| Compound | Space group | Case | Method | Remark | Formation energy [eV] |
|---|---|---|---|---|---|
| UCoAs2 | P4/nmm | neutral N interstitial, 32-atom simulation cell, with respect to the elemental phases | BEEF-vdW | doubtful: it includes the strain energy of another functional's geometry | 0.8 |
| Sc2CoSi2 | P4/mbm | neutral Co-on-Si antisite, 30-atom cell, from the pure elements | HSE06 hybrid DFT | doubtful: it includes the strain energy of another functional's geometry | -0.4 |